DFT results

With DFT-HSE06, we obtain for a vanadium dopant on a Si site in zinc-blende silicon carbide (3C polytype, charge 0, spin 1/2, about D2d symmetry, nucleus: C with 4 Si at 1.89 Å, 3.61 Å from the atom with the most spin, mean of 8 alike) a smallest-magnitude principal value of the ¹³C hyperfine tensor of -0.25 MHz, an intermediate-magnitude principal value of the ¹³C hyperfine tensor of -0.36 MHz, a principal ¹³C hyperfine coupling constant of largest magnitude of 1.11 MHz and a core-polarization contribution to the ¹³C isotropic hyperfine coupling constant of 0.02 MHz.

With DFT-HSE06, we obtain for Ti(C) in diamond (carbon) (charge +1, spin 1/2, about C1 symmetry, nucleus: C with 4 C at 1.52 to 1.55 Å, 3.91 Å from the atom with the most spin) a smallest-magnitude principal value of the ¹³C hyperfine tensor of 2.23 MHz, an intermediate-magnitude principal value of the ¹³C hyperfine tensor of 2.36 MHz, a principal ¹³C hyperfine coupling constant of largest magnitude of 11.2 MHz and a core-polarization contribution to the ¹³C isotropic hyperfine coupling constant of -2.87 MHz.